| crystal | space group | system | theory | remark | result |
|---|---|---|---|---|---|
| reaction Ir(C2H4)2(Cp)* + H* → Ir(C2H4)2* + CpH* on Si-terminated IrSi(011) (axes b < a < c) | - | - | RPBE//rev-vdW-DF2 | the path may rise further; the barrier may be far too high, as the path may not begin at the reactant's lowest pose; only an estimate, as no saddle converged | reaction barrier referenced to the separately adsorbed reactants 1.07 eV |
| diamond cubic Si | Fd-3m | Au-H pair (Au<sub>Si</sub>–H<sub>i</sub>), lowest-energy configuration for each charge state | DD-r2SCAN | - | relaxation volume (charge state -1, electron reservoir at the VBM) 5.0 Å³; defect relaxation volume in charge state -1 at E<sub>F</sub> = E<sub>CBM</sub> 7.7 Å³; (dE_f/dε_∥)_min over orientations, (001) biaxial strain, tension positive, q = -1, E<sub>F</sub> = E<sub>VBM</sub> -66 meV/%; maximum dE_f/dε over defect orientations for biaxial tensile strain in the (001) plane, q = -1, E<sub>F</sub> at the VBM -25 meV/%; strain sensitivity of the defect formation energy under [110] uniaxial tensile stress, signed minimum over orientations (q = -1, Fermi level at VBM) -80 meV/%; max. dE_f/dε over orientations (uniaxial stress ∥ [110], tensile ε > 0, q = -1, E<sub>F</sub> = E<sub>VBM</sub>) 18 meV/% |
| Ni3Al | Pm-3m | L12 structure, in shear on (111) along [-1-12], other stresses relaxed | GGA-PBEsol | - | normal strain ε<sub>n</sub> across the shear plane at γ = 1.4% 0.0 %; normal strain ε<sub>n</sub> across the shear plane at γ = 3.5% 0.1 %; normal strain ε<sub>n</sub> across the shear plane at γ = 7% 0.2 %; normal strain ε<sub>n</sub> across the shear plane at γ = 10.5% 0.6 %; normal strain ε<sub>n</sub> across the shear plane at γ = 14% 1.2 % |
| wurtzite AlN | - | Os on the Al site, net magnetization 3 μB (q = -2), 2 μB (q = -3) | HSE | such values missed their lab check | relaxation energy in charge state -2, from the equilibrium geometry of charge state -3 0.90 eV; Huang–Rhys factor in charge state -2, starting from the geometry of charge state -3 38; energy of the effective phonon mode at charge -2, 1D configuration coordinate for the -2/-3 transition 20 meV; relaxation energy in charge state -3, from the equilibrium geometry of charge state -2 0.95 eV; Huang–Rhys factor in charge state -3, starting from the geometry of charge state -2 33; energy of the effective phonon mode at charge -3, 1D configuration coordinate for the -2/-3 transition 24 meV |
| reaction Ru(C6H6)(chd)* → Ru(cyclo[CCHCHCHCHCH])(chd)* + H* on Al-terminated RuAl(100) precovered with 16.1 H per nm² | - | 1.61 nm² cell, chd: 1,3-cyclohexadiene | r2SCAN+rVV10//rev-vdW-DF2 | the same calculation in rev-vdW-DF2 missed its lab check on clean surfaces' barriers; the barrier may be too high, as the path starts above the reactants' lowest state; it binds differently on the clean surface | ΔE<sub>a</sub>,app (covered − clean), with gas-phase reference states -0.23 eV |
| 3C-SiC | F-43m | B on C's site, net spin 1 μB at charge 0 and 0 μB at charge -1 | r²SCAN | such energies were too low in their lab check | vertical emission energy for recombination of a conduction band electron with the defect in charge state 0 0.99 eV; vertical hole photoionization energy of the defect in charge state 0 0.73 eV |
| O vacancy near the interface of SiO<sub>2</sub> on the polar faces of GaN | - | 1.1 Å into the amorphous SiO2 from interface 2, the N face, (000-1), of GaN against SiO2, total charge 0, reaction: Si-Si + HF → Si-F + H-Si | r2SCAN+rVV10 + transition-state theory with a kT/h prefactor | one path at one site in one model; more than one step, with one saddle converged; not checked against measurements | base-10 logarithm of the zero-point-corrected forward rate in s⁻¹ at 125 °C -8.8; base-10 logarithm of the zero-point-corrected forward rate in s⁻¹ at 400 °C 0.3; zero-point-corrected log10 of the reverse reaction rate in s⁻¹ at 125 °C -9.3; zero-point-corrected log10 of the reverse reaction rate in s⁻¹ at 400 °C 0.0 |
| Ta(CH<sub>3</sub>)<sub>3</sub>Cl<sub>2</sub> + HCl → Ta(CH<sub>3</sub>)<sub>2</sub>Cl<sub>3</sub> + CH<sub>4</sub> (gas-phase protonolysis) | - | - | PW6B95-D3(BJ)//ωB97X-D3(BJ) | the same calculation in ωB97M-V missed its lab check on activation energies | singlet TS enthalpy relative to isolated reactants (T = 298 K) 27.6 kJ mol⁻¹ |
| gaseous Si(OH)(OEt) | - | name: ethoxo(hydroxo)silicon | G0W0@ωB97X-D3(BJ)//ωB97X-D3(BJ) | - | binding energy of occupied level 1, counted from the highest, with levels of like energy grouped 9.4 eV; binding energy of occupied level 2, counted from the highest, with levels of like energy grouped 11.2 eV; binding energy of occupied level 3, counted from the highest, with levels of like energy grouped 11.6 eV; binding energy of occupied level 4, counted from the highest, with levels of like energy grouped 12.9 eV; binding energy of occupied level 5, counted from the highest, with levels of like energy grouped 13.6 eV; binding energy of occupied level 6, counted from the highest, with levels of like energy grouped 13.9 eV |
| ZrO<sub>2</sub> with an amorphous structure | - | one triplet O2 molecule, most stable site in a single supercell, center 2.26 Å from the nearest unperturbed host atom, shortest guest–host distance d(O–O) = 2.31 Å | r2SCAN on r2SCAN+rVV10 geometries | not checked against measurements; a learned potential made the glass; the search can miss sites where the gas takes an electron or reacts | solution energy (relative to the free gas, negative if bound) 0.97 eV |
| reaction Hf(CH3)2Cp2* → Hf(cyclo[CCHCHCHCH])(CH3)2(Cp)* + H* on Si-terminated HfSi(210) (axes b < c < a) | - | - | harmonic transition-state theory on RPBE//rev-vdW-DF2 | an adsorbate's ring lies on the surface, and has nearly left its metal | log10 of the reverse rate constant in s⁻¹ at 300 °C, per site at unit coverages 10.2 |
| bixbyite In<sub>2</sub>O<sub>3</sub> | - | Au on the In site, In site with O coordination number 6 and average bond distance 2.18 Å, supercell moment 0 μB for charge +2, 1 μB for charge +1 | HISS | one charge is never the lowest (negative U); the carrier changes its orbital on the way; the host also self-traps holes; such barriers missed their lab check, and real ones can be far lower | classical hole capture barrier at charge +1 from the configuration coordinate diagram 0.02 eV; Marcus hole-capture barrier, q = +1 0.02 eV |
| the reaction CH3OH* → CH3O* + H* on Ru(0001) precovered with 2.9 tmm per nm² | - | 1.02 nm² cell, tmm: trimethylenemethane | optB88-vdW//rev-vdW-DF2 | not checked against measurements | surface reaction energy ΔE, each adsorbate in its own cell -0.40 eV |
| V_O–NH complex near the o-HfO<sub>2</sub>(100)/a-SiO<sub>2</sub> interface | - | 0.7 Å from interface 1, on the orthorhombic HfO<sub>2</sub> side | HISS | one site in one model; a metastable level in HSE06; the same calculation in HSE06 missed its lab check | thermodynamic transition level (+1/0) with respect to the valence band maximum of orthorhombic HfO<sub>2</sub> 2.66 eV |
| a-Al<sub>2</sub>O<sub>3</sub> (7.2 F/nm²) | - | C atom (bonded to H, 2 C and Pt; one of 3 alike) of intact adsorbed Pt(MeCp)Me3, at a coverage of 0.90/nm² | PBEsol ΔSCF on r2SCAN+rVV10 geometries | not checked against measurements; one small patch, and a learned potential made the glass; the surface is metastable, as it has a lower form | core-level C 1s binding-energy shift (relative to C bonded to H, 2 C and Pt in gaseous Pt(MeCp)Me3, a mean over 3 such atoms) 0.58 eV |
| hexagonal La<sub>2</sub>O<sub>3</sub> | P-3m1 | Sc on the La site, charge -1, spin 1/2, about Cs symmetry, nucleus: La with 7 O at 2.32 to 2.75 Å, 3.98 Å from the atom with the most spin, mean of 2 alike | PBEsol on HSE06 geometries | the cell is far too small for this state | net unpaired spin inside the atomic Voronoi polyhedron 0.008 electrons |